Calculated properties

formula & case & functional & isotropic hyperfine parameter A$_{iso}$ of ¹⁴N [MHz] & ¹⁴N anisotropic hyperfine constant b (A∥ = a + 2b) [MHz] & ¹⁴N NQCC [MHz] & quadrupole asymmetry parameter & spin-up minus spin-down electron count in the atom's Voronoi cell [electrons] & s-projected spin magnetization within the atom's PAW sphere [electrons] \\
\hline
2H-aluminum nitride & (Si$_{Al}$ + Zn$_{Al}$) complex, charge +1, spin 1/2, about C1 symmetry, nucleus: N with 3 Al at 1.84 to 1.89 Å and 1 Zn at 1.95 Å, 3.28 Å from the atom with the most spin & HSE06 hybrid DFT & 2.20 & 3.19 & 0.95 & 0.42 & 0.059 & 0.002 \\